DFT results

revTPSS gives In on the Pt site (next to 6 Se) in PtSeTe (C2/m, No. 12) (12.5% In) an electronic density of states near the Fermi level (within about 0.4 eV) of 0.280 states/eV per atom.
OFR2 predicts that Ag on the Rh site in ScRh2Pt (P4/mmm, No. 123) (25% Ag) has an electronic density of states near the Fermi level (within about 0.4 eV) of 0.792 states/eV per atom.
MS0 predicts that NbRu5NiAl5 (I-4m2) has an electronic density of states near the Fermi level (within about 0.4 eV) of 0.407 states/eV per atom.
r2SCAN+rVV10+SOC predicts that Pt on the Al site (next to 2 Co and 6 Ru) in Ru2CoAl3 (Fmmm, No. 69) (1 in 12) has an electronic density of states near the Fermi level (within about 0.4 eV) of 0.522 states/eV per atom.
DFT (PBEsol) gives Cd on the Mn site (4-fold site) in CuMn5S8 (I-4m2, No. 119) (1 in 10) an electronic density of states near the Fermi level (within about 0.4 eV) of 0.603 states/eV per atom, a spin polarization P close to the Fermi level of -55.05 %, a total spin moment m_s of the cell of 13.19 Bohr magnetons and a highest spin moment of any atom of 3.370 Bohr magnetons.
r2SCAN meta-GGA gives a neutral Sn-on-Ag antisite (site 1 of 3) in Ag3In4Sn (P3m1) (32-atom cell) an electronic density of states near the Fermi level (within about 0.4 eV) of 0.388 states/eV per atom.
r2SCAN meta-GGA gives a neutral Ru-on-vanadium antisite defect (site 1 of 2) in V2Ru3Ir3 (Pm, No. 6) (32-atom cell) an electronic density of states near the Fermi level (within about 0.4 eV) of 0.796 states/eV per atom.
HSE12 predicts that a neutral Pt vacancy defect (next to 4 In, 6 Pd and 2 Pt) in PtPdIn (C2/m, No. 12) (36-atom cell) has an electronic density of states near the Fermi level (within about 0.4 eV) of 0.226 states/eV per atom.
HSE06 hybrid DFT predicts that a neutral In-on-Ge antisite defect in Sr3AuIn3Ge2 (P31m, No. 157) (27-atom cell) has an electronic density of states near the Fermi level (within about 0.4 eV) of 0.249 states/eV per atom.
r2SCAN meta-GGA predicts that La4Rh4InGa (C2/m, No. 12) has an electronic density of states near the Fermi level (within about 0.4 eV) of 0.696 states/eV per atom.
r2SCAN meta-GGA gives ordered W0.5Mo0.5 (P4/nmm, No. 129) an electronic density of states near the Fermi level (within about 0.4 eV) of 0.516 states/eV per atom.
r2SCAN meta-GGA predicts that a neutral Ru vacancy defect in SrRuFeGe2 (I-4m2, No. 119) (25-atom cell) has an electronic density of states near the Fermi level (within about 0.4 eV) of 0.469 states/eV per atom, a spin polarization P close to the Fermi level of -18.80 %, a total spin moment m_s of the cell of 11.93 Bohr magnetons and a highest spin moment of any atom of 2.612 Bohr magnetons.
BLYP predicts that a neutral La vacancy defect in LaYZnAl (F-43m, No. 216) (32-atom cell) has an electronic density of states near the Fermi level (within about 0.4 eV) of 0.844 states/eV per atom.
optB88-vdW gives a neutral O vacancy defect (site 1 of 2) in LiRuO3 (C2/m, No. 12) (30-atom cell) an electronic density of states near the Fermi level (within about 0.4 eV) of 0.540 states/eV per atom.
r2SCAN meta-GGA gives Co on the Cr site (12-fold site) in LaCrOSe2 (C2/m, No. 12) (1 in 6) an electronic density of states near the Fermi level (within about 0.4 eV) of 0.092 states/eV per atom, a spin polarization P close to the Fermi level of 50.18 %, a total spin moment m_s of the cell of 15.46 Bohr magnetons and a highest spin moment of any atom of 3.093 Bohr magnetons.
r2SCAN meta-GGA gives In on the Ag site (next to 5 Ag and 5 Sc) in Sc2AuAg3 (P4mm, No. 99) (1 in 12) an electronic density of states near the Fermi level (within about 0.4 eV) of 0.321 states/eV per atom.
HSE06 hybrid DFT predicts that TiRh2Al8 (Immm, No. 71) has an electronic density of states near the Fermi level (within about 0.4 eV) of 0.263 states/eV per atom.
vdW-DF-cx predicts that Tl on the In site (site 1 of 2) in MgRh4In3 (I4/mmm, No. 139) (8.33% Tl) has an electronic density of states near the Fermi level (within about 0.4 eV) of 0.281 states/eV per atom.
DFT (PBEsol) predicts that a neutral Al-on-Ge antisite defect in Co6AlGe (P4/mmm, No. 123) (32-atom cell) has an electronic density of states near the Fermi level (within about 0.4 eV) of 1.199 states/eV per atom, a spin polarization P close to the Fermi level of -63.54 %, a total spin moment m_s of the cell of 31.24 Bohr magnetons and a highest spin moment of any atom of 1.652 Bohr magnetons.
r2SCAN meta-GGA gives Al on the In site (4-fold site) in Au2CuIn2Sn (P-4m2, No. 115) (1 in 8) an electronic density of states near the Fermi level (within about 0.4 eV) of 0.353 states/eV per atom.
WC predicts that Rh5NiIn6 (P2/m, No. 10) has an electronic density of states near the Fermi level (within about 0.4 eV) of 0.449 states/eV per atom.
r2SCAN+D3(BJ)-ATM gives ordered Ta1.25Nb0.75C (Cm, No. 8) an electronic density of states near the Fermi level (within about 0.4 eV) of 0.278 states/eV per atom.
r2SCAN+rVV10+SOC predicts that Ta3Ti3In2 (I4mm, No. 107) has an electronic density of states near the Fermi level (within about 0.4 eV) of 0.957 states/eV per atom and a formation energy referenced to the P4/mmm phases of Ti3In and Ta3In of 92.11 meV atom⁻¹.
GAM predicts that Ta on the Nb site in YNbSi (P4/nmm, No. 129) (1 in 8) has an electronic density of states near the Fermi level (within about 0.4 eV) of 0.794 states/eV per atom.
r2SCAN meta-GGA predicts that P on the Ge site (site 4 of 5) in ordered Sn0.1Ge0.9 (Cm, No. 8) (1 in 27) has an electronic density of states near the Fermi level (within about 0.4 eV) of 0.175 states/eV per atom.
r2SCAN meta-GGA predicts that W3Rh5 (Amm2, No. 38) has an electronic density of states near the Fermi level (within about 0.4 eV) of 0.724 states/eV per atom.
DFT (PBEsol) gives Ge on the Sb site in Ni6SiSb (P4/mmm, No. 123) (1 in 4) an electronic density of states near the Fermi level (within about 0.4 eV) of 0.594 states/eV per atom.
LAK predicts that LaYIn6 (P-6m2, No. 187) has an electronic density of states near the Fermi level (within about 0.4 eV) of 0.353 states/eV per atom.
GAM predicts that V substituting for Mn in Hf2MnFeIr2Al2 (P-4m2) (1 in 4) has an electronic density of states near the Fermi level (within about 0.4 eV) of 0.857 states/eV per atom, a spin polarization P close to the Fermi level of -30.17 %, a total spin moment m_s of the cell of 18.19 Bohr magnetons and a highest spin moment of any atom of 3.658 Bohr magnetons.
HSE06 hybrid DFT predicts that Co4InSn4Pb3 (Amm2, No. 38) has an electronic density of states near the Fermi level (within about 0.4 eV) of 0.398 states/eV per atom.
AM05 gives Sn on the In site in Sr2MgIn2 (P4/mbm, No. 127) (1 in 12) an electronic density of states near the Fermi level (within about 0.4 eV) of 0.789 states/eV per atom.
r2SCAN meta-GGA predicts that Zr5N2 (P-1) has an electronic density of states near the Fermi level (within about 0.4 eV) of 0.635 states/eV per atom.